a-InGaZnO4 (cooling rate 3 K/ps), O atom (bonded to 1 In, 1 Ga and 2 Zn; 3.65 Å from the defect) at interstitial H (charge +1; as a hydroxyl; nearest metals Ga at 2.5 Å, Ga at 2.6 Å, In at 2.6 Å, In at 2.7 Å and In at 2.7 Å)
functional: HSE06 on r2SCAN geometries
remark: such values missed their lab check; a learned potential made the glass
NQCC C_Q for ¹⁷O: -2.59 MHz

a-In–Ga–Zn–O with cation ratio In:Ga:Zn = 3:1:2, O atom (bonded to 4 In at 2.14 to 2.22 Å), defect-free, melt-quenched sample 7
functional: r2SCAN meta-GGA
remark: such values missed their lab check; a learned potential made the glass
NQCC C_Q for ¹⁷O: -2.05 MHz
ηQ: 0.79

a-In–Ga–Zn–O with cation ratio In:Ga:Zn = 1:3:6, O atom (bonded to 1 In, 1 Ga and 2 Zn; 2.41 Å from the defect) at an O vacancy holding one H (charge -1; as H on metal; the missing O was bonded to 2 In, 1 Ga and 1 Zn; nearest metals In at 2.0 Å, Zn at 2.0 Å, Ga at 2.5 Å, In at 2.6 Å and Zn at 3.1 Å)
functional: LAK on r2SCAN geometries
remark: such values missed their lab check; a learned potential made the glass; the structure isn't a minimum in HSE06; metals trap two of the electrons, and in HSE06 such forms are almost never as stable as charge +1; includes a lasting rearrangement of the glass
NQCC C_Q for ¹⁷O: -2.81 MHz

a-GaZnO (Ga:Zn = 1:2), O atom (bonded to 1 Ga and 3 Zn; 3.60 Å from the defect) at interstitial H (charge -1; as H on metal; nearest metals Zn at 1.6 Å, Zn at 1.8 Å, Ga at 2.8 Å, Ga at 2.9 Å and Ga at 3.1 Å)
functional: HSE06 on r2SCAN geometries
remark: such values missed their lab check; a learned potential made the glass; usually not the lowest form at this charge
NQCC C_Q for ¹⁷O: 3.32 MHz

a-In–Ga–Zn–O with cation ratio In:Ga:Zn = 4:2:3, O atom (bonded to 1 Ga and 2 Zn; 2.89 Å from the defect) at interstitial H (charge -1; as H on metal; nearest metals In at 1.9 Å, In at 1.9 Å, Ga at 2.8 Å, Ga at 2.9 Å and In at 3.2 Å)
functional: HSE06 on r2SCAN geometries
remark: such values missed their lab check; a learned potential made the glass; usually not the lowest form at this charge; the sign means little, as η is near 1
NQCC C_Q for ¹⁷O: -5.06 MHz

a-In–Ga–Zn–O with cation ratio In:Ga:Zn = 2:1:2, O atom (bonded to 2 In and 2 Ga; 2.94 Å from the defect) at an O vacancy holding two H (charge +2; as one H on metal and a hydroxyl; the missing O was bonded to 1 In, 1 Ga and 2 Zn; nearest metals Zn at 1.8 Å, Zn at 2.0 Å, Ga at 2.2 Å, In at 2.9 Å and Zn at 3.3 Å)
functional: LAK on r2SCAN geometries
remark: such values missed their lab check; a learned potential made the glass; the sign means little, as η is near 1
NQCC C_Q for ¹⁷O: -1.21 MHz

amorphous In-Ga-Zn oxide (In:Ga:Zn = 2:2:1), O atom (bonded to 1 In, 2 Ga and 1 Zn; 3.85 Å from the defect) at interstitial H (charge +1; as a hydroxyl; nearest metals Zn at 2.5 Å, Zn at 2.6 Å, Ga at 2.7 Å, In at 2.7 Å and In at 2.9 Å)
functional: r2SCAN meta-GGA
remark: such values missed their lab check; a learned potential made the glass
NQCC C_Q for ¹⁷O: 1.32 MHz
ηQ: 0.87

a-GaZnO (Ga:Zn = 1:1), O atom (bonded to 2 Ga and 1 Zn; 2.93 Å from the defect) at an O vacancy holding one H (charge -1; as H on metal; the missing O was bonded to 2 Ga and 1 Zn; nearest metals Ga at 1.9 Å, Zn at 1.9 Å, Ga at 2.4 Å, Zn at 3.2 Å and Ga at 3.3 Å)
functional: r2SCAN meta-GGA
remark: such values missed their lab check; a learned potential made the glass; metals trap two of the electrons, and in HSE06 such forms are almost never as stable as charge +1
NQCC C_Q for ¹⁷O: 3.79 MHz
ηQ: 0.70

a-In–Ga–Zn–O with cation ratio In:Ga:Zn = 1:1:4, O atom (bonded to 1 In, 1 Ga and 2 Zn; 3.45 Å from the defect) at interstitial H (charge -1; as H on metal; nearest metals Ga at 1.5 Å, Ga at 2.3 Å, Zn at 2.5 Å, Zn at 3.0 Å and Ga at 3.1 Å)
functional: LAK on r2SCAN geometries
remark: such values missed their lab check; a learned potential made the glass; usually not the lowest form at this charge
NQCC C_Q for ¹⁷O: 2.42 MHz

a-In–Ga–Zn–O with cation ratio In:Ga:Zn = 1:1:2, O atom (bonded to 1 In, 1 Ga and 2 Zn; 2.90 Å from the defect) at an O vacancy holding one H (charge -1; as H on metal; the missing O was bonded to 1 Ga and 2 Zn; nearest metals Ga at 1.8 Å, Zn at 2.0 Å, Zn at 2.6 Å, Zn at 3.2 Å and Zn at 3.7 Å)
functional: r2SCAN meta-GGA
remark: such values missed their lab check; a learned potential made the glass; it may ionize in a larger cell; metals trap two of the electrons, and in HSE06 such forms are almost never as stable as charge +1; includes a lasting rearrangement of the glass
NQCC C_Q for ¹⁷O: 2.33 MHz
ηQ: 0.56

a-In–Ga–Zn–O with cation ratio In:Ga:Zn = 4:1:1, O atom (bonded to 2 In and 2 Ga; 2.62 Å from the defect) at an O vacancy holding one H (charge -1; as H on metal; the missing O was bonded to 2 In and 2 Ga; nearest metals Ga at 1.8 Å, Ga at 2.2 Å, In at 2.3 Å, In at 2.3 Å and Ga at 3.4 Å)
functional: LAK on r2SCAN geometries
remark: such values missed their lab check; a learned potential made the glass; the structure isn't a minimum in HSE06; it may ionize in a larger cell; metals trap two of the electrons, and in HSE06 such forms are almost never as stable as charge +1
NQCC C_Q for ¹⁷O: 2.68 MHz

a-In–Ga–Zn–O with cation ratio In:Ga:Zn = 1:2:1, O atom (bonded to 3 Ga at 1.84 to 1.93 Å) (the higher in coupling of 2 such), defect-free, melt-quenched sample 3
functional: r2SCAN with semicore states
remark: such values missed their lab check; a learned potential made the glass
NQCC C_Q for ¹⁷O: 5.93 MHz

a-InZnO (In:Zn = 1:5), O atom (bonded to 4 Zn; 3.14 Å from the defect) at an O vacancy (charge 0; the missing O was bonded to 1 In and 4 Zn; nearest metals Zn at 1.7 Å, Zn at 1.7 Å, In at 2.3 Å, Zn at 2.3 Å and Zn at 2.4 Å)
functional: r2SCAN meta-GGA
remark: such values missed their lab check; a learned potential made the glass; it may ionize in a larger cell; the sign means little, as η is near 1
NQCC C_Q for ¹⁷O: -2.49 MHz
ηQ: 0.96

a-InGaO (In:Ga = 2:1), O atom (bonded to 2 In and 1 Ga; 2.48 Å from the defect) at interstitial H (charge +1; as a hydroxyl; nearest metals Ga at 2.5 Å, Ga at 2.6 Å, In at 2.7 Å, In at 2.8 Å and In at 2.9 Å)
functional: LAK on r2SCAN geometries
remark: such values missed their lab check; a learned potential made the glass
NQCC C_Q for ¹⁷O: 4.90 MHz

a-In–Ga–Zn–O with cation ratio In:Ga:Zn = 1:3:2, O atom (bonded to 4 Zn; 3.94 Å from the defect) at an O vacancy holding two H (charge +2; as one H on metal and a hydroxyl; the missing O was bonded to 2 Ga and 1 Zn; nearest metals Ga at 1.9 Å, Ga at 2.0 Å, Zn at 2.9 Å, Ga at 3.3 Å and Ga at 3.3 Å)
functional: r2SCAN meta-GGA
remark: such values missed their lab check; a learned potential made the glass
NQCC C_Q for ¹⁷O: -1.33 MHz
ηQ: 0.71

a-In–Ga–Zn–O with cation ratio In:Ga:Zn = 10:1:1, O atom (bonded to 2 In and 1 Zn at 1.93 to 2.15 Å), defect-free, melt-quenched sample 3
functional: HSE06 on r2SCAN geometries
remark: such values missed their lab check; a learned potential made the glass
NQCC C_Q for ¹⁷O: 3.61 MHz

glassy Ga2O3, O atom (bonded to 4 Ga at 1.90 to 2.10 Å), defect-free, melt-quenched sample 1
functional: LAK on r2SCAN geometries
remark: such values missed their lab check; a learned potential made the glass
NQCC C_Q for ¹⁷O: -4.21 MHz

a-InZnO (In:Zn = 1:1), O atom (of a hydroxyl; neighbours Zn at 2.01 Å (which has 4 O), In at 2.15 Å (5 O), In at 2.23 Å (7 O); H at 0.997 Å; 1.0 Å from the defect) at interstitial H (charge -1; as a hydroxyl; nearest metals Zn at 2.4 Å, Zn at 2.5 Å, In at 2.5 Å, In at 2.6 Å and In at 2.7 Å)
functional: HSE06 on r2SCAN geometries
remark: such values missed their lab check; a learned potential made the glass; it may ionize in a larger cell; metals trap two of the electrons, and in HSE06 such forms are almost never as stable as charge +1; includes a lasting rearrangement of the glass
NQCC C_Q for ¹⁷O: -4.03 MHz
ηQ: 0.54

a-InGaO (In:Ga = 3:1), O atom (bonded to 3 In; 2.95 Å from the defect) at an O vacancy (charge +2; the missing O was bonded to 3 In; nearest metals In at 2.3 Å, In at 2.4 Å, In at 2.5 Å, In at 2.8 Å and Ga at 3.7 Å)
functional: LAK on r2SCAN geometries
remark: such values missed their lab check; a learned potential made the glass
NQCC C_Q for ¹⁷O: 3.17 MHz

a-InZnO (In:Zn = 1:3), O atom (bonded to 1 In and 3 Zn; 3.28 Å from the defect) at an O vacancy holding two H (charge 0; as two H on metals; the missing O was bonded to 1 In and 3 Zn; nearest metals Zn at 2.1 Å, Zn at 2.1 Å, Zn at 2.3 Å, In at 2.3 Å and Zn at 3.2 Å)
functional: LAK on r2SCAN geometries
remark: such values missed their lab check; a learned potential made the glass; the sign means little, as η is near 1
NQCC C_Q for ¹⁷O: -1.29 MHz

a-In–Ga–Zn–O with cation ratio In:Ga:Zn = 1:4:1, O atom (bonded to 3 Ga and 1 Zn; to 1 In and 2 Ga without the defect; 3.34 Å from the defect) at an O vacancy holding one H (charge -1; as H on metal; the missing O was bonded to 3 Ga; nearest metals Ga at 1.8 Å, Ga at 2.0 Å, Ga at 2.3 Å, In at 2.8 Å and Ga at 2.9 Å)
functional: r2SCAN meta-GGA
remark: such values missed their lab check; a learned potential made the glass; metals trap two of the electrons, and in HSE06 such forms are almost never as stable as charge +1; includes a lasting rearrangement of the glass
NQCC C_Q for ¹⁷O: -3.51 MHz
ηQ: 0.77

amorphous In-Ga-Zn oxide (In:Ga:Zn = 2:3:1), O atom (bonded to 3 In and 1 Ga; 3.01 Å from the defect) at an O vacancy holding two H (charge +2; as one H on metal and a hydroxyl; the missing O was bonded to 1 In and 2 Ga; nearest metals Ga at 2.0 Å, In at 2.0 Å, Ga at 2.5 Å, Zn at 3.5 Å and Ga at 3.5 Å)
functional: HSE06 on r2SCAN geometries
remark: such values missed their lab check; a learned potential made the glass
NQCC C_Q for ¹⁷O: 2.23 MHz

a-InGaO (In:Ga = 1:5), O atom (bonded to 3 Ga at 1.88 to 1.91 Å), defect-free, melt-quenched sample 1
functional: HSE06 on r2SCAN geometries
remark: such values missed their lab check; a learned potential made the glass
NQCC C_Q for ¹⁷O: 6.22 MHz

amorphous In-Ga-Zn oxide (In:Ga:Zn = 5:1:6), O atom (bonded to 3 In and 1 Zn; 3.70 Å from the defect) at interstitial H (charge -1; as a hydroxyl; nearest metals In at 2.5 Å, In at 2.6 Å, Zn at 2.6 Å, Zn at 2.7 Å and In at 2.9 Å)
functional: HSE06 on r2SCAN geometries
remark: such values missed their lab check; a learned potential made the glass; it may ionize in a larger cell; metals trap two of the electrons, and in HSE06 such forms are almost never as stable as charge +1; includes a lasting rearrangement of the glass
NQCC C_Q for ¹⁷O: 2.52 MHz

a-In–Ga–Zn–O with cation ratio In:Ga:Zn = 2:1:1, O atom (bonded to 2 In and 1 Zn; to 2 In, 1 Ga and 1 Zn without the defect; 2.59 Å from the defect) at interstitial H (charge +1; as a hydroxyl; nearest metals Ga at 2.5 Å, In at 2.7 Å, In at 3.0 Å, In at 3.3 Å and Zn at 3.5 Å)
functional: HSE06 on r2SCAN geometries
remark: such values missed their lab check; a learned potential made the glass
NQCC C_Q for ¹⁷O: 4.16 MHz

amorphous In-Ga oxide (In:Ga = 1:1), O atom (bonded to 3 In and 1 Ga at 1.86 to 2.23 Å), defect-free, quenched sample 4
functional: r2SCAN meta-GGA
remark: such values missed their lab check; a learned potential made the glass
NQCC C_Q for ¹⁷O: 2.13 MHz
ηQ: 0.46

a-In–Ga–Zn–O with cation ratio In:Ga:Zn = 3:2:1, O atom (bonded to 1 In and 2 Ga; 2.60 Å from the defect) at interstitial H (charge -1; as a hydroxyl; nearest metals Zn at 2.3 Å, In at 2.5 Å, Ga at 2.6 Å, In at 2.8 Å and In at 3.4 Å)
functional: HSE06 on r2SCAN geometries
remark: such values missed their lab check; a learned potential made the glass; it may ionize in a larger cell; metals trap two of the electrons, and in HSE06 such forms are almost never as stable as charge +1
NQCC C_Q for ¹⁷O: 3.24 MHz

amorphous In-Zn oxide (In:Zn = 1:2), O atom (bonded to 1 In and 3 Zn at 1.92 to 2.18 Å), defect-free, quenched sample 1
functional: HSE06 on r2SCAN geometries
remark: such values missed their lab check; a learned potential made the glass
NQCC C_Q for ¹⁷O: -2.77 MHz